Simulation summary

At the DFT (PBEsol) level, Hf2PbBaO6 (space group P4/mmm, tetragonal) shows a unit-cell parameter a of 4.135 Å, a unit-cell edge length c of 8.265 Å, a ρ_calc of 9.372 g/cm³ and an average nearest-neighbor distance ⟨dNN⟩ of 2.233 Å. At the DFT (PBE) level, CrMo2B2 (space group P4/mbm, tetragonal) shows a unit-cell parameter a of 5.823 Å and a unit-cell edge length c of 3.124 Å. According to DFT (PBE), ordered MgTe0.25Se0.75 (space group R3m, rhombohedral) (ε_biax = -1% in the (0001) plane) has a unit-cell parameter a of 4.283 Å, a unit-cell edge length c of 42.81 Å, a ρ_calc of 3.382 g/cm³, an average nearest-neighbor distance ⟨dNN⟩ of 2.614 Å, a shortest Se–neighbor distance in the first coordination shell of 2.593 Å and a longest Se bond length in the first coordination shell of 2.612 Å. Experimentally, unstrained MoRb2O4 (I, monoclinic, C2/m) has a density of 3.877 g/cm³ (X-ray powder diffraction). At the DFT (PBEsol) level, MoRb2O4 (space group C2/m, monoclinic) (+0.75% [100] uniaxial strain) shows a unit-cell parameter a of 12.84 Å, a b-axis length of 6.186 Å, a unit-cell edge length c of 7.805 Å, a ρ_calc of 3.942 g/cm³, an average nearest-neighbor distance ⟨dNN⟩ of 2.071 Å and a shortest Rb–neighbor distance in the first coordination shell of 2.805 Å. When unstrained ZnS (8H, P63mc) is measured, a = 3.82, c = 24.96 Å. When unstrained ZnS (phase not stated) is measured, the density is 4.088 g/cm³ (single crystal, 300 K). At the r2SCAN meta-GGA level, 8H-ZnS (ε_biax = +2.4% in the (0001) plane) shows a unit-cell parameter a of 3.901 Å, a unit-cell edge length c of 24.55 Å, a ρ_calc of 4.002 g/cm³, an average nearest-neighbor distance ⟨dNN⟩ of 2.340 Å, a shortest Zn–neighbor distance in the first coordination shell of 2.337 Å and a longest Zn bond length in the first coordination shell of 2.368 Å. At the PBE+U level, RbGd3F10 (space group Fm-3m) shows a unit-cell parameter a of 11.94 Å. At the r2SCAN meta-GGA level, Ge5Si (space group Imm2, orthorhombic) (ε_biax = +0.75% in the (001) plane) shows a unit-cell parameter a of 4.013 Å, a b-axis length of 12.03 Å, a unit-cell edge length c of 5.597 Å, a ρ_calc of 4.807 g/cm³, an average nearest-neighbor distance ⟨dNN⟩ of 2.427 Å and a shortest Si–neighbor distance in the first coordination shell of 2.409 Å. According to DFT (PBEsol), In3NPAs (space group Imm2, orthorhombic) has a unit-cell parameter a of 4.010 Å, a b-axis length of 4.014 Å, a unit-cell edge length c of 16.74 Å, a ρ_calc of 5.724 g/cm³ and an average nearest-neighbor distance ⟨dNN⟩ of 2.398 Å. At the DFT (PBEsol) level, NiFeB (space group Fmmm, orthorhombic) (ε_biax = -0.5% in the (100) plane) shows a unit-cell parameter a of 4.169 Å, a b-axis length of 6.934 Å, a unit-cell edge length c of 7.088 Å, a ρ_calc of 8.127 g/cm³, an average nearest-neighbor distance ⟨dNN⟩ of 2.108 Å and a shortest Ni–neighbor distance in the first coordination shell of 2.104 Å. According to DFT (PBEsol), TiHf4CN4 (space group R3m, rhombohedral) (ε_biax = -4.5% in the (0001) plane) has a unit-cell parameter a of 3.023 Å, a unit-cell edge length c of 39.87 Å, a ρ_calc of 13.10 g/cm³, an average nearest-neighbor distance ⟨dNN⟩ of 2.180 Å, a shortest Hf–neighbor distance in the first coordination shell of 2.199 Å and a longest Hf bond length in the first coordination shell of 2.238 Å. According to PBE+D3(BJ), MgI2O6 (space group P3) (+0.8% biaxial strain in the (0001) plane) has a unit-cell parameter a of 5.632 Å, a unit-cell edge length c of 4.659 Å, a ρ_calc of 4.854 g/cm³, an average nearest-neighbor distance ⟨dNN⟩ of 1.869 Å, a shortest O–neighbor distance in the first coordination shell of 1.837 Å and a longest O bond length in the first coordination shell of 2.090 Å. According to DFT (PBEsol), AlBNP (space group P3m1, trigonal) (ε_biax = -1% in the (0001) plane) has a unit-cell parameter a of 3.123 Å, a unit-cell edge length c of 5.322 Å, a ρ_calc of 3.057 g/cm³, an average nearest-neighbor distance ⟨dNN⟩ of 1.758 Å, a shortest B–neighbor distance in the first coordination shell of 1.592 Å and a longest B bond length in the first coordination shell of 1.592 Å. At the PBE+U level, CoTlKO2 (space group C2/c, monoclinic) shows a unit-cell parameter a of 7.727 Å, a b-axis length of 14.86 Å, a unit-cell edge length c of 5.430 Å and a cell angle beta (conventional cell) of 124.1 °. According to DFT (PBEsol), a sheet of PtO2 has a unit-cell parameter a of 3.115 Å, an average nearest-neighbor distance ⟨dNN⟩ of 2.027 Å and a vertical height h between the lowest and highest atoms of 1.871 Å. According to DFT (PBE), Be3InPBi2 (space group P-6m2, hexagonal) has a unit-cell parameter a of 3.673 Å, a unit-cell edge length c of 13.31 Å, a ρ_calc of 6.310 g/cm³ and an average nearest-neighbor distance ⟨dNN⟩ of 2.468 Å. According to PBE+D3(BJ), GaIn3Se2S2 (space group R3m, rhombohedral) (ε_biax = -1% in the (0001) plane) has a unit-cell parameter a of 3.847 Å, a unit-cell edge length c of 48.86 Å, a ρ_calc of 5.061 g/cm³, an average nearest-neighbor distance ⟨dNN⟩ of 2.544 Å, a shortest In–neighbor distance in the first coordination shell of 2.528 Å and a longest In bond length in the first coordination shell of 2.787 Å.